Within DFT-PBEsol, LuC3O6H3 (space group R3m) is found to have a static dielectric constant of 7.7.

zinc metagermanate (space group P-1) was studied in DFT-r2SCAN, where its static dielectric constant equals 6.8.

CdInAlTe4 (space group I-4) was studied in DFT-PBEsol (remark: doubtful), where its static dielectric constant equals 12.1.

Within DFT-PBEsol, LiHfPdGa (space group F-43m) is found to have a static dielectric constant of 25.9.

SnSiS2Se2 (space group C2) was studied in DFT-PBEsol, where its static dielectric constant equals 10.1.

Within DFT-r2SCAN, NaLi2VS2Se2 (space group Cmm2) is found to have a static dielectric constant of 4.1.

Within DFT-r2SCAN, MgZn3S2Se2 (space group R3m) (-0.5% uniaxial strain along [0001]) is found to have a static dielectric constant of 8.5.

Within DFT-PBEsol, LuCuOS (space group P4/nmm) (at 5 GPa) is found to have a static dielectric constant of 18.2.